Simulation summary

formula  symmetry  system  method  remark  result  measured
hexagonal intermetallic TaAl (11-20)  P6_3/mmc  thickness t = 8.7 Å  r²SCAN+SOC  -  work function 3.73 eV  -
Pt4Ni3Ga  I4/mmm  (100) surface, 7.7 Å film  r2SCAN  -  N(E) within ~0.2 eV of EF 0.708 states/eV per atom; spin polarisation near the Fermi level -48.41 %; largest local magnetic moment (spin contribution) 1.133 μ_B  -
tetragonal intermetallic Mo4Rh5Zn (110)  P4/mmm  thickness t = 3.9 Å  WC  -  calculated energy band gap 0.00 eV  -
trigonal intermetallic Hf2NiCu3Al2 (11-20)  P3m1  thickness t = 10.4 Å  PBEsol  -  N(E) within ~0.2 eV of EF 0.591 states/eV per atom  -
rhombohedral cobalt palladium selenide CoPd3Se6  R-3  -  PBEsol+DMFT  -  largest local d moment surviving at long times in the paramagnet 0.164 μ_B; maximum equal-time d-shell moment 1.392 μ_B; quasi-particle mass in units of the bare band mass 1.138  -
Ti3Pd5  P4/mmm  -  r2SCAN  -  N(E) within ~0.4 eV of EF 0.695 states/eV per atom  -
hexagonal Ti4C2SbP  P-6m2  Ge replacing Sb, 1 of 4 replaced  PBEsol  -  N(E) within ~0.4 eV of EF 0.444 states/eV per atom  -
monoclinic intermetallic ZrTi4Ir  C2/m  -  PET-OMat-S (machine-learned potential)  -  volume 17.4 Å3/atom  -
tetragonal intermetallic Ti2CrAg  P4/mmm  -  LDA  -  N(E) within ~0.4 eV of EF 0.905 states/eV per atom  -
tetragonal intermetallic Pt3Ni (100)  I4/mmm  thickness t = 5.7 Å  HSE06  doubtful  work function 5.27 eV  -
cubic PdSeS  P2_13  -  r2SCAN  doubtful: the cell and its end members may not have kept one structure  energy relative to the composition-weighted average of PdSe2 and PdS2 in their Pa-3 forms 21.18 meV atom⁻¹  -
orthorhombic strontium zirconium oxide Sr2ZrO4 (010)  Pbam  thickness t = 5.1 Å  r²SCAN+rVV10  -  surface energy 1.47 J m⁻²  -
kullerudite (nickel diselenide)  -  Pt replacing Ni, 1 of 8 replaced  r2SCAN  -  substitution energy E_sub 0.18 eV  -
tetragonal intermetallic Sc3HfCu2 (110)  P4/mmm  thickness t = 4.5 Å  HSEsol+SOC  -  N(E) within ~0.2 eV of EF 0.786 states/eV per atom  -
monoclinic indium aluminum nitride InAl2N3 (010)  Cc  thickness t = 14.6 Å  PBEsol  -  calculated energy band gap 1.45 eV  -
monoclinic intermetallic Fe2Ir2Rh2Pt3  Cm  -  PBEsol  not the ground state  calculated energy band gap 0.00 eV  -
monoclinic cobalt nickel germanide CoNi7Ge4  Pm  -  BEEF-vdW  -  N(E) within ~0.4 eV of EF 0.491 states/eV per atom  -
alpha-B2O3  P3121  neutral F interstitial, 45-atom cell  PBEsol  -  calculated largest energy gap near the Fermi level 5.107 eV; calculated E_LUMO − E_HOMO 0.739 eV  undoped B2O3 (α, hexagonal, P3121): band gap 9.0 eV
Mo2Al2B7C  P1  middle pair  HSE06  -  N(E) within ~0.4 eV of EF 0.204 states/eV per atom  -
CsFeGaF6  P312  neutral O interstitial, 27-atom cell, from the pure elements  optPBE-vdW  doubtful: it includes the strain energy of another functional's geometry  ΔEf -1.32 eV  -
DyH2  Fm-3m  (110) surface, 3.7 Å film  mBEEF  -  work function 2.43 eV  -
tetragonal molybdenum tin oxide MoSn2O6  P4_2/mnm  -  HISS  -  calculated energy band gap 2.66 eV  -
β-NaFeO2-type zinc germanium nitride (010)  -  thickness t = 9.6 Å  vdW-DF-cx  -  ionization potential 5.92 eV  -
Sr2ScCuO6  Fm-3m  -  r2SCAN  -  a-axis length 7.845 Å; ρ_calc 5.225 g/cc; mean nearest-neighbour distance 2.071 Å; average distance d_avg from Sr to the 12 nearest atoms 2.775 Å  -